Simulation summary

Formula; Space group; System; Method; Remark; Substitutional energy [eV]
Sn3Ge2; Cm, #8; In substitutional on Ge (next to 3 Ge and 1 Sn), 1 in 12; r2SCAN+SOC; doubtful: it includes the strain energy of another functional's geometry; -0.2
Ge3Si3C4; Imm2, #44; In substitutional on Ge (site 1 of 3), 1 in 15; r2SCAN+rVV10+SOC; doubtful: it includes the strain energy of another functional's geometry; 0.3